Computed values

r²SCAN predicts that MgGa4Al3 (No. 51) has a spectral reflectance R(λ) at 450 nm of 92 %, a spectral reflectance R(λ) at 550 nm of 92 %, a spectral reflectance R(λ) at 633 nm of 91 % and a spectral reflectance R(λ) at 650 nm of 91 %.
r2SCAN+rVV10 gives Sr2CaLaSe4 (No. 10) a spectral reflectance R(λ) at 450 nm of 14 %, a spectral reflectance R(λ) at 550 nm of 10 %, a spectral reflectance R(λ) at 633 nm of 7 % and a spectral reflectance R(λ) at 650 nm of 7 %.